1. anatase TiO2 supercell of 12 formula units with 2 Ti replaced by La and 1 O vacancy, most stable configuration found, fully relaxed cell, P1 symmetry: r2SCAN+rVV10 (remark: not checked against measurements; the anatase cell is partly reconstructed) Ti effective coordination number 5.1, largest titanium shift from the ideal position 0.95 Å, largest oxygen shift from the ideal position 1.41 Å
2. Ti-substituted Pca2₁ HfO2, 18.8% of cation sites, relaxed lattice parameters and positions (zero stress), one Hf26Ti6O64 SQS, no configurational averaging: r2SCAN+rVV10 effective coordination number of titanium 5.9, average bond length of Ti 2.011 Å, effective coordination number of hafnium 6.7, average bond length of Hf 2.123 Å, effective coordination number of oxygen 3.3, average bond length of O 2.098 Å
3. rutile TiO2 with 1 Ca for Ti and 2 Ta for Ti in 16 formula units, lowest arrangement found, stress-free, space group P1: r2SCAN+rVV10 (remark: not checked against measurements; the rutile cell can't hold a distortion that may lower it) Ti effective coordination number 5.8, largest titanium shift from the ideal position 0.13 Å, average Ta bond length 1.979 Å, minimum first-shell bond length R_min of Ta 1.930 Å, Ta effective coordination number 6, largest tantalum shift from the ideal position 0.06 Å
4. Ti-substituted HfO2 (monoclinic, P21/c) with a Ti cation fraction of 6.25%, in-plane cell vectors of the polar phase's (001) plane scaled by -2% biaxial strain, own orientation of lowest energy, one special quasi-random Hf30Ti2O64 cell: r2SCAN+rVV10 effective coordination number of titanium 5.9, average bond length of Ti 2.000 Å, effective coordination number of hafnium 6.7, average bond length of Hf 2.106 Å, effective coordination number of oxygen 3.4, average bond length of O 2.099 Å
5. perovskite SrTiO3 with 1 Ti replaced by Nb and 1 O by N in a supercell of 4 formula units, most stable configuration found, fully relaxed cell, P4 symmetry: r2SCAN+rVV10 (remark: not checked against measurements) Ti effective coordination number 5.7, largest titanium shift from the ideal position 0.15 Å, average Nb bond length 1.985 Å, minimum first-shell bond length R_min of Nb 1.845 Å, Nb effective coordination number 5.5, largest niobium shift from the ideal position 0.19 Å
6. Al-substituted rutile TiO2 (16-f.u. supercell, 2 Al_Ti, 1 oxygen vacancy), film orientation: (001), biaxial strain: +1%, space group: Cm, configuration: lowest in energy found: r2SCAN+rVV10 (remark: not checked against measurements; the rutile cell can't hold a distortion that may lower it) Ti effective coordination number 5.6, largest titanium shift from the ideal position 0.38 Å, largest oxygen shift from the ideal position 0.17 Å
7. Ti-substituted ZrO2 (monoclinic, P21/c) with a Ti cation fraction of 6.25%, in-plane cell vectors of the polar phase's (001) plane scaled by -2% biaxial strain, own orientation of lowest energy, one special quasi-random Zr30Ti2O64 cell: r2SCAN+rVV10 effective coordination number of titanium 5.8, average bond length of Ti 2.000 Å, effective coordination number of zirconium 6.7, average bond length of Zr 2.122 Å, effective coordination number of oxygen 3.4, average bond length of O 2.113 Å
8. perovskite compound SrTiO3, (110) film clamped to the lattice of CaRuO3, space group Imm2: r2SCAN+rVV10 (remark: not checked against measurements) Ti effective coordination number 6, largest titanium shift from the ideal position 0.02 Å, largest oxygen shift from the ideal position 0.21 Å
9. perovskite compound SrTiO3, (111) thin film, +3% in-plane biaxial strain, Cc symmetry: r2SCAN+rVV10 (remark: not checked against measurements) Ti effective coordination number 5.4, largest titanium shift from the ideal position 0.17 Å, largest oxygen shift from the ideal position 0.14 Å
10. RP-structured Sr3Ti2O7, (001) film at +3% biaxial strain, space group Cmc21: r2SCAN+rVV10 (remark: not checked against measurements) Ti effective coordination number 5.5, largest titanium shift from the ideal position 0.16 Å, largest oxygen shift from the ideal position 0.10 Å
11. SrTiO3 (perovskite, 8 f.u.) with Zn-for-Ti substitution (×1) and O vacancy (×1), most stable configuration found, fully relaxed cell, P1 symmetry: r2SCAN+rVV10 (remark: not checked against measurements; its symmetry isn't settled) Ti effective coordination number 5.8, largest titanium shift from the ideal position 0.16 Å, average Zn bond length 2.000 Å, minimum first-shell bond length R_min of Zn 1.983 Å, Zn effective coordination number 5, largest zinc shift from the ideal position 0.01 Å
12. rutile TiO2 with 2 Al for Ti and 1 O vacancy in 16 formula units, lowest arrangement found, (110) film strained 50% of the way to the lattice of IrO2, space group Cm: r2SCAN+rVV10 (remark: not checked against measurements; the rutile cell can't hold a distortion that may lower it; for one orientation of the dopants) Ti effective coordination number 5.4, largest titanium shift from the ideal position 0.42 Å, largest oxygen shift from the ideal position 0.19 Å
13. BaTiO3 (perovskite, 8 f.u.) with Ca-for-Ti substitution (×1) and O vacancy (×1), most stable configuration found, fully relaxed cell, P1 symmetry: r2SCAN+rVV10 (remark: not checked against measurements; a lower form of the perovskite cell exists; functionals give different space groups) Ti effective coordination number 4.6, largest titanium shift from the ideal position 0.30 Å, average Ca bond length 2.289 Å, minimum first-shell bond length R_min of Ca 2.246 Å, Ca effective coordination number 5.9, largest calcium shift from the ideal position 0.06 Å
14. perovskite CaTiO3 with 1 Ti replaced by Sc and 1 O by F in a supercell of 8 formula units, most stable configuration found, fully relaxed cell, P1 symmetry: r2SCAN+rVV10 (remark: not checked against measurements) Ti effective coordination number 5.8, largest titanium shift from the ideal position 0.17 Å, average Sc bond length 2.047 Å, minimum first-shell bond length R_min of Sc 2.014 Å, Sc effective coordination number 6, largest scandium shift from the ideal position 0.05 Å
15. rutile TiO2 with 2 Zn for Ti and 2 O vacancies in 8 formula units, lowest arrangement found, stress-free, space group P1: r2SCAN+rVV10 (remark: not checked against measurements; the rutile cell is probably only metastable) Ti effective coordination number 5, largest titanium shift from the ideal position 0.32 Å, largest oxygen shift from the ideal position 0.56 Å
16. rutile TiO2 with 2 Al for Ti and 1 O vacancy in 8 formula units, lowest arrangement found, (110) film at +1% biaxial strain, space group Cm: r2SCAN+rVV10 (remark: not checked against measurements) Ti effective coordination number 5.4, largest titanium shift from the ideal position 0.43 Å, largest oxygen shift from the ideal position 0.29 Å
17. a (001) superlattice of anatase TiO2 and ZrO2, 1 and 1 cation planes in turn, stress-free, space group C2: r2SCAN+rVV10 (remark: not checked against measurements) Ti effective coordination number 5.5, largest titanium shift from the ideal position 0.16 Å, largest oxygen shift from the ideal position 0.14 Å
18. perovskite SrTiO3, (001) film clamped to the lattice of BaSnO3, space group Ima2: r2SCAN+rVV10 (remark: not checked against measurements) Ti effective coordination number 4.4, largest titanium shift from the ideal position 0.30 Å, largest oxygen shift from the ideal position 0.24 Å
19. Pca2_1 Hf0.5Zr0.5O2:(Gd,Ti) with 6.25% Gd and 3.12% Ti on the cation sublattice and 1.56% charge-compensating V_O on the O sublattice, relaxed lattice parameters and positions (zero stress), one Zr15Hf14Gd2TiO63 SQS, no configurational averaging: r2SCAN+rVV10 effective coordination number of titanium 5.6, average bond length of Ti 1.987 Å, effective coordination number of oxygen 3.4, average bond length of O 2.136 Å
20. perovskite SrTiO3 with 1 Al substituting for Ti and 1 H interstitial per 4 formula units, most stable configuration found, fully relaxed cell, P1 symmetry: r2SCAN+rVV10 (remark: not checked against measurements) Ti effective coordination number 5.7, largest titanium shift from the ideal position 0.24 Å, average Al bond length 1.910 Å, minimum first-shell bond length R_min of Al 1.875 Å, Al effective coordination number 6, largest aluminum shift from the ideal position 0.03 Å
21. Ti-substituted ZrO2 with the tetragonal P42/nmc structure and an Ti cation fraction of 18.8%, relaxed lattice parameters and positions (zero stress), one Zr26Ti6O64 SQS, no configurational averaging: r2SCAN+rVV10 (remark: the tetragonal cell is distorted, and is tetragonal only on average) effective coordination number of titanium 4.9, average bond length of Ti 1.927 Å, effective coordination number of zirconium 6.4, average bond length of Zr 2.135 Å, effective coordination number of oxygen 3.0, average bond length of O 2.085 Å
22. perovskite SrTiO3 with 1 Sc substituting for Ti and 1 H interstitial per 4 formula units, most stable configuration found, fully relaxed cell, P1 symmetry: r2SCAN+rVV10 (remark: not checked against measurements) Ti effective coordination number 5.6, largest titanium shift from the ideal position 0.20 Å, average Sc bond length 2.096 Å, minimum first-shell bond length R_min of Sc 2.058 Å, Sc effective coordination number 6, largest scandium shift from the ideal position 0.07 Å
23. germanium and titanium co-doped Hf0.5Zr0.5O2, monoclinic P21/c polymorph, 3.12% and 3.12% of cation sites respectively, relaxed lattice parameters and positions (zero stress), one Hf15Zr15GeTiO64 SQS, no configurational averaging: r2SCAN+rVV10 effective coordination number of titanium 5.5, average bond length of Ti 1.995 Å, effective coordination number of oxygen 3.4, average bond length of O 2.118 Å
24. monoclinic (P21/c) HfO2 with Ti on 3.12% of the cation sites, stress-free, one quasi-random Hf31TiO64 cell: r2SCAN+rVV10 effective coordination number of titanium 5.9, average bond length of Ti 2.018 Å, effective coordination number of hafnium 6.7, average bond length of Hf 2.125 Å, effective coordination number of oxygen 3.4, average bond length of O 2.122 Å
25. perovskite compound CaTiO3, coherently strained (111) film, biaxial ε_∥ = -2%, P21/c symmetry: r2SCAN+rVV10 (remark: not checked against measurements) Ti effective coordination number 6, largest titanium shift from the ideal position 0.00 Å, largest oxygen shift from the ideal position 0.46 Å
26. Ruddlesden-Popper Sr3Ti2O7, (001) film clamped to the lattice of SrVO3, space group Ccce: r2SCAN+rVV10 (remark: not checked against measurements) Ti effective coordination number 5.9, largest titanium shift from the ideal position 0.03 Å, largest oxygen shift from the ideal position 0.09 Å
27. Ti-substituted Pca2₁ Hf0.5Zr0.5O2, 6.25% of cation sites, (111) epitaxial film, +1% biaxial strain, alloy modeled by one Hf15Zr15Ti2O64 SQS: r2SCAN+rVV10 effective coordination number of titanium 5.6, average bond length of Ti 1.996 Å, effective coordination number of hafnium 6.7, average bond length of Hf 2.133 Å, effective coordination number of zirconium 6.7, average bond length of Zr 2.147 Å
28. Ti-substituted Pca2₁ ZrO2, 12.5% of cation sites, (001) epitaxial film, +2% biaxial strain, alloy modeled by one Zr28Ti4O64 SQS: r2SCAN+rVV10 (remark: the polar phase is strongly distorted) effective coordination number of titanium 5.4, average bond length of Ti 1.969 Å, effective coordination number of zirconium 6.3, average bond length of Zr 2.137 Å, effective coordination number of oxygen 3.1, average bond length of O 2.111 Å
29. SrTiO3 (perovskite, 8 f.u.) with Mg-for-Ti substitution (×1) and O vacancy (×1), most stable configuration found, fully relaxed cell, P1 symmetry: r2SCAN+rVV10 (remark: not checked against measurements; its symmetry isn't settled) Ti effective coordination number 5.8, largest titanium shift from the ideal position 0.16 Å, average Mg bond length 1.983 Å, minimum first-shell bond length R_min of Mg 1.930 Å, Mg effective coordination number 5, largest magnesium shift from the ideal position 0.06 Å
30. periodic (111) heterostructure of alternating SrTiO3 and SrSnO3 perovskite layers, 3 + 1 cation planes per period, cell relaxed to zero stress, C2/m: r2SCAN+rVV10 (remark: not checked against measurements) Ti effective coordination number 6, largest titanium shift from the ideal position 0.02 Å, average Sn bond length 2.034 Å, minimum first-shell bond length R_min of Sn 2.031 Å, Sn effective coordination number 6, largest tin shift from the ideal position 0.00 Å
31. rutile TiO2 codoped with 1 Al_Ti and 1 F_O per 8 f.u., pseudomorphic (110) film on RuO2, lowest-energy arrangement identified, monoclinic Cm: r2SCAN+rVV10 (remark: not checked against measurements) Ti effective coordination number 5.4, largest titanium shift from the ideal position 0.24 Å, largest oxygen shift from the ideal position 0.06 Å, largest fluorine shift from the ideal position 0.12 Å
32. perovskite compound PbTiO3, coherently strained (001) film, biaxial ε_∥ = -3%, P4mm symmetry: r2SCAN+rVV10 (remark: not checked against measurements; functionals give different forms of the perovskite cell) Ti effective coordination number 4.7, largest titanium shift from the ideal position 0.37 Å, largest oxygen shift from the ideal position 0.01 Å